With r²SCAN, we obtain for diffusion of the interstitial H along the Σ3 (111)[1-10] symmetric tilt grain boundary in rock-salt TiN (remark: not checked against measurements) a segregation energy from the same defect in bulk TiN (negative if bound) of -1.41 eV.